r²SCAN run on cubic BAs, Siᵢ center, charge state +2 finished: Si self-force constant (same in all directions) = 12.7 eV/Å²
GGA-PBEsol run on ZnInGaO₄ (R3m, #160), Si_Ga center, ordered host, defect in charge state +1 finished: on-site IFC of Si (softest axis) = 18.1 eV/Å², Si self-force constant in the principal direction of intermediate stiffness = 33.4 eV/Å², maximum principal value of the onsite force-constant tensor Φii of the silicon atom = 33.4 eV/Å²
HSE run on GaAs, Si_Ga center, charge state +1 finished: Si self-force constant (same in all directions) = 12.7 eV/Å²
GGA-PBEsol run on Ge, Siᵢ center, charge state +2 (remark: from a small supercell, whose images affect the defect strongly; the host's gap nearly or wholly closes in this functional) finished: Si self-force constant (same in all directions) = 4.3 eV/Å²
r²SCAN run on AlSb, Si_Al center, charge state +1 finished: Si self-force constant (same in all directions) = 9.7 eV/Å²
GGA-PBEsol run on 4H-SiC (P63mc), 4H polytype, hexagonal (h) Si site finished: on-site IFC of Si (softest axis) = 24.6 eV/Å², Si self-force constant in the principal direction of intermediate stiffness = 25.3 eV/Å², maximum principal value of the onsite force-constant tensor Φii of the silicon atom = 25.3 eV/Å²
GGA-PBEsol run on zincblende BP (F4̄3m, #216), Si_B center, charge state +1 finished: Si self-force constant (same in all directions) = 22.3 eV/Å²
GGA-PBEsol run on zincblende AlP (F4̄3m, #216), Si_Al center, charge state +1 finished: Si self-force constant (same in all directions) = 13.6 eV/Å²